Within r2SCAN+rVV10 on rescaled rev-vdW-DF2 geometries, Cl* on Al/Ru-terminated RuAl(110) (Cl at its most stable site, 1.3 atoms/nm²) (remark: the same calculation in rev-vdW-DF2 missed its lab check on pure metals; the slab may have a lower magnetic state) is found to have a Cl adsorption energy relative to gas-phase HCl − ½ H₂, negative when exothermic of -1.54 eV.